Computed values

interstitial hydrogen near the interface of SiO2 with Si0.75Ge0.25(110) pseudomorphically strained to Si, d = 0.2 Å from interface 1 into Si0.75Ge0.25, q = +1: 1 Si neighbours, q = -1: 1 Si neighbours by r2SCAN (remark: one site in one model; its rebonding leaves an atom further out short of a bond; its depth differs with its charge; the same calculation in HSE06 missed its lab check) => ε(+1/-1) − E_VBM, Si0.75Ge0.25 0.41 eV
an O vacancy with added N near the interface of amorphous Al2O3 on β-Ga2O3(-201), 1.1 Å into the amorphous Al2O3 from interface 1 by HISS (remark: one site in one model; shallow levels aren't counted; a more oxidized form may be more stable) => stable charge with the Fermi level at the VBM of β-Ga2O3 3 e, stable defect charge with Fermi energy at the conduction band bottom of β-Ga2O3 -1 e
oxidation of the Al–As bond in the AlAs cluster model AlCl2(H2O)-AsH2 by H2O2 in aqueous solution, explicit solvation by 3 extra waters, 1 molar etchant, oxidation in more than one elementary step by PBE0-D3(BJ)/SMD//B3LYP-D4 (remark: this method missed its lab check; includes the metal's uptake of water; the metal may hold too few waters) => third-intermediate free energy relative to infinitely separated reactants (non-water ligand added to the metal, bond still intact, T = 25 °C) -32.4 kJ/mol, Gibbs energy of the fourth transition state relative to the separated reactants (As-O forms, Al-As breaks and O-O breaks, 25 °C) 28.0 kJ/mol, ΔG(separated reactants → product complex) at 25 °C -391.0 kJ/mol
IrSi (space group Pnma), Ta impurity, chemical potentials bounded by the elemental phases or spontaneous vacancy formation, competing compounds not considered by optB86b-vdW on r2SCAN geometries (remark: the same calculation in r2SCAN missed its lab check; this route is in doubt) => equilibrium Ea for Ir-vacancy-assisted diffusion from the ground-state site, Ir-rich 5.45 eV, equilibrium activation energy for diffusion by the Ir vacancy mechanism, relative to its most stable site (Si-rich limit) 3.28 eV
N2O(ads) on Ru(0001) at a preadsorbed p-cymene coverage of 0.6 nm⁻², 1.59 nm² cell, cymene: p-cymene by RPBE//rev-vdW-DF2 (remark: the same calculation in rev-vdW-DF2 missed its lab check on clean surfaces) => energy of adsorption (negative = exothermic) -0.24 eV
amorphous In-Zn oxide (In:Zn = 1:3), In atom (bonded to 5 O at 2.10 to 2.24 Å), defect-free, quenched sample 6 by r2SCAN (remark: such values missed their lab check, which had only other elements; a learned potential made the glass) => ¹¹⁵In quadrupolar coupling constant C_Q 92 MHz, quadrupole asymmetry parameter η 0.40
InAlP2 (P-4m2) doped with zinc to 6.8×10²⁰ cm⁻³ (6.25% of the aluminum sites), ordered alloy, neutral dopants in a periodic supercell, undoped r2SCAN lattice parameters, without SOC by TASK on r2SCAN geometries (remark: the same calculation in HSE06 missed its lab check) => m_opt (pristine host, rigid-band model, equal hole density) 0.646 mₑ, unscreened free-carrier plasma energy from rigid emptying of the undoped host's valence bands to the same hole concentration 1.21 eV
CH3CH(CH2)NH2_ads → CH2CH(CH2)NH2_ads + H_ads on aluminum-terminated NiAl(100) by r2SCAN+rVV10//rev-vdW-DF2 (remark: the same calculation in rev-vdW-DF2 missed its lab check) => Ea from the adsorbed reactant 1.46 eV
Cu(acac)2 adsorbed on Al-terminated θ-CuAl2(001) precovered with 16.4 H per nm², 1.83 nm² cell, acac: acetylacetonate by r2SCAN+rVV10//rev-vdW-DF2 (remark: the same calculation in rev-vdW-DF2 missed its lab check on clean surfaces; the surface itself rearranges; the layer rearranges into a higher form than its reference, and a lower one may exist; may include a further rebuilding of the surface) => energy of adsorption (negative = exothermic) -4.30 eV
monoclinic HfO2, scandium–scandium complex (Sc_Hf–Sc_Hf), lowest-energy configuration for each charge state by DD-r2SCAN (remark: the pair may not be bound; not checked against measurements) => ΔV_rel (q = -2, EF = EV) 3.3 Å³, defect relaxation volume in charge state -2 at EF = E_CBM 0.8 Å³, change in formation energy per unit tensile biaxial strain in the (001) plane for charge state -2 with the Fermi level at the valence band maximum -70 meV/%, ∂E_form/∂ε for [100] uniaxial loading with free lateral relaxation, tensile strain positive, charge -2, Fermi energy at the VBM -99 meV/%
amorphous In-Ga-Zn oxide (In:Ga:Zn = 1:4:1), O atom (of a hydroxyl; neighbours Ga at 1.87 Å (which has 4 O), Ga at 2.15 Å (5 O), In at 2.34 Å (6 O); H at 0.995 Å; 1.0 Å from the defect) at interstitial H (charge +1; as a hydroxyl; nearest metals Ga at 2.2 Å, Zn at 2.4 Å, Ga at 2.7 Å, In at 2.8 Å and In at 2.9 Å) by r2SCAN (remark: not checked against measurements; a learned potential made the glass; without the cell's charged background, about 0.2 eV higher per unit of positive charge; with the core hole its sign may differ) => O 1s binding energy shift without final-state effects, relative to the O average in the defect-free film 1.19 eV, O 1s BE shift (initial state only, same atom, defective minus pristine) 1.47 eV
orthorhombic (Pca2_1) Hf0.5Zr0.5O2(111) ferroelectric capacitor with Ru(0001) electrodes at zero bias, 6 cation monolayers, chemically ordered alloy, epitaxially strained hcp Ru, ideal abrupt monodomain, nonpolar reference cubic fluorite, Nb substituted for the electrode metal in the plane next to the film at the top interface, P pointing into the top interface by RPBE on r2SCAN+rVV10 geometries (remark: not checked against measurements; the film became distorted at an interface) => Ez in the film (+z along the out-of-plane polarization) -3.4 MV/cm
substitutional In on the Ta site in amorphous Ta4N, mean of the per-site values by r2SCAN (remark: not checked against measurements; a learned potential made the glass; only 2 sites gave a value; sites were chosen for an easy hop of the host's atom) => vacancy binding energy, Eb, with a neighbouring Ta vacancy (positive if attractive) 0.18 eV, barrier to jump into a neighbouring Ta vacancy 0.76 eV, difference in vacancy-mediated diffusion activation energy from Ta self-diffusion, taken as barrier difference less vacancy binding energy -0.48 eV
amorphous SiO2 with one OH group per six Si atoms (Si36O75H6 model), reaction Si-O + H2S → Si-SH + H-O of one molecule with one Si-O bond, after reaction at a typical 1.61 Å bond between the Si under attack (4 O neighbors) and the leaving O (2 Si neighbors, bond angle 150°) by r2SCAN+rVV10 (remark: the glass is a bond-switching model) => Bader effective charge of the Si being attacked 3.12 e, Bader effective charge of the departing O atom -1.47 e, Bader charge q of the S from the incoming molecule -0.68 e, partial charge (Bader) on the transferred H 0.66 e
interstitial O near the interface of amorphous Al2O3 on bixbyite In2O3(001), 0.0 Å into the amorphous Al2O3 from interface 2, bonded to 2 Al + 1 O at charge +2, bonded to 4 In at charge -2 by HSE06 (remark: one site in one model) => integrated spin density in charge state +1 1 μ_B, shortest bond length of the O atom, to O, charge state +1 1.473 angstrom, IAO partial charge on O (charge state +1) -0.44 e, largest local magnetic moment by Hirshfeld analysis, on O, charge state +1 0.69 μ_B
Hf monomer at a close-packed step on Cu(100) by PBEsol (remark: the same calculation in r2SCAN+rVV10 missed its lab check on metal adatoms; the adatom is metastable, as it's lower once it enters or rearranges the surface) => E_ads at the step foot (vs. free atom, negative = bound) -6.107 eV